At the r²SCAN level, the (10-10) surface of LaAu3 [P63/mmc] (remark: on (10−10), N next to La, H to Au and La) shows a dissociation barrier of adsorbed NH3 (r2SCAN) of 1.42 eV, a r2SCAN E_act for surface dissociation of NH3 (gas-phase initial state) of 0.58 eV and a r2SCAN saddle-point energy for NH3 dissociation of 0.576 eV.

At the r²SCAN level, a (1 3 0) slab of Hf3AlN [Cmcm, orthorhombic] (remark: on (130), next to Hf) shows a dissociation barrier of adsorbed NH3 (r2SCAN) of 0.74 eV, an E_ads(dissociated NH3, adjacent fragments, r2SCAN) of -2.44 eV and a r2SCAN saddle-point energy for NH3 dissociation of -0.515 eV.

According to r²SCAN, the (001) surface of Sc4In2O [I4/mmm] (remark: on (001), N next to Sc, H to In and Sc) has a dissociation barrier of adsorbed NH3 (r2SCAN) of 1.13 eV and a r2SCAN saddle-point energy for NH3 dissociation of -0.064 eV.

At the r²SCAN level, a (10-14) slab of ZrNbC2 [R-3m, rhombohedral] (remark: on (10−14), N next to Zr, H to C and Zr) shows a dissociation barrier of adsorbed NH3 (r2SCAN) of 0.95 eV, a r2SCAN E_act for surface dissociation of NH3 (gas-phase initial state) of 0.11 eV and a r2SCAN saddle-point energy for NH3 dissociation of 0.111 eV.

According to r²SCAN, the (20-1) surface of Na2ZnGe3 [Cm] (remark: on the Na side of (20−1), N next to Na and Zn, H to Ge and Na) has a dissociation barrier of adsorbed NH3 (r2SCAN) of 1.28 eV, a r2SCAN E_act for surface dissociation of NH3 (gas-phase initial state) of 0.79 eV and a r2SCAN saddle-point energy for NH3 dissociation of 0.79 eV.

According to r²SCAN, the (010) surface of GdNiGa2 [Cmcm] (remark: on (010), N next to Gd, H to Ga and Gd) has a dissociation barrier of adsorbed NH3 (r2SCAN) of 0.76 eV, a r2SCAN saddle-point energy for NH3 dissociation of -0.175 eV and an E_ads(dissociated NH3, adjacent fragments, r2SCAN) of -1.43 eV.

At the r²SCAN level, the (100) surface of cubic SrVO3 [Pm-3m] (remark: on the VO2 side of (100), N next to V, H to O) shows a dissociation barrier of adsorbed NH3 (r2SCAN) of 0.75 eV, a r2SCAN saddle-point energy for NH3 dissociation of -0.343 eV and an E_ads(dissociated NH3, adjacent fragments, r2SCAN) of -0.44 eV.

According to r²SCAN, a (10-10) slab of V3GaC2 [P63/mmc, hexagonal] (remark: on (10−10), next to V) has a dissociation barrier of adsorbed NH3 (r2SCAN) of 1.22 eV, a r2SCAN E_act for surface dissociation of NH3 (gas-phase initial state) of 0.21 eV and a r2SCAN saddle-point energy for NH3 dissociation of 0.214 eV.

According to r²SCAN, the (102) surface of MgGa2SnAs4 [I-42m] (remark: on (102), N next to Ga, H to As) has a dissociation barrier of adsorbed NH3 (r2SCAN) of 1.08 eV, a r2SCAN saddle-point energy for NH3 dissociation of -0.175 eV and an E_ads(dissociated NH3, adjacent fragments, r2SCAN) of -0.28 eV.

According to r²SCAN, a (1 0 0) slab of Zr6Cu7Zn16 [Fm-3m, cubic] (remark: on (100), N next to Zr, H to Cu and Zr) has a dissociation barrier of adsorbed NH3 (r2SCAN) of 0.91 eV and a r2SCAN saddle-point energy for NH3 dissociation of -0.175 eV.

At the r²SCAN level, a (1 1 1) slab of La2AuZn3 [Fmmm, orthorhombic] (remark: on (111), N next to La, H to La and Zn) shows a dissociation barrier of adsorbed NH3 (r2SCAN) of 0.88 eV, a r2SCAN E_act for surface dissociation of NH3 (gas-phase initial state) of 0.09 eV, an E_ads(dissociated NH3, adjacent fragments, r2SCAN) of -1.20 eV and a r2SCAN saddle-point energy for NH3 dissociation of 0.091 eV.

According to r²SCAN, the (10-1) surface of TiNb2C2 [C2/c] (remark: on (10−1), next to Nb and Ti) has a dissociation barrier of adsorbed NH3 (r2SCAN) of 0.57 eV, an E_ads(dissociated NH3, adjacent fragments, r2SCAN) of -2.56 eV and a r2SCAN saddle-point energy for NH3 dissociation of -0.413 eV.

At the r²SCAN level, a (1 3 0) slab of Sc4SbS2 [Cmcm, orthorhombic] (remark: on (130), next to Sc) shows a dissociation barrier of adsorbed NH3 (r2SCAN) of 0.56 eV, an E_ads(dissociated NH3, adjacent fragments, r2SCAN) of -2.15 eV and a r2SCAN saddle-point energy for NH3 dissociation of -0.504 eV.

According to r²SCAN, the (10-110) surface of Dy5S4 [R-3m] (remark: on (1 0 −1 10), next to Dy) has a dissociation barrier of adsorbed NH3 (r2SCAN) of 0.66 eV, an E_ads(dissociated NH3, adjacent fragments, r2SCAN) of -2.78 eV and a r2SCAN saddle-point energy for NH3 dissociation of -0.279 eV.

At the r²SCAN level, a (1 0 -1) slab of Pr4Sb3Se [P2/c, monoclinic] (remark: on (10−1), N next to Pr, H to Pr and Sb) shows a dissociation barrier of adsorbed NH3 (r2SCAN) of 1.70 eV, a r2SCAN E_act for surface dissociation of NH3 (gas-phase initial state) of 0.78 eV, an E_ads(dissociated NH3, adjacent fragments, r2SCAN) of 0.63 eV and a r2SCAN saddle-point energy for NH3 dissociation of 0.777 eV.

According to r²SCAN, a (0 1 0) slab of La2Al2Sn [Cmcm, orthorhombic] (remark: on (010), N next to La, H to La and Sn) has a dissociation barrier of adsorbed NH3 (r2SCAN) of 0.94 eV, a r2SCAN E_act for surface dissociation of NH3 (gas-phase initial state) of 0.30 eV and a r2SCAN saddle-point energy for NH3 dissociation of 0.301 eV.